Computed values

r2SCAN+rVV10 gives orthorhombic BaAg2TeSe4 (I222) (remark: has imaginary modes) a lowest phonon frequency ω_min (imaginary shown as negative) of -63 cm-1.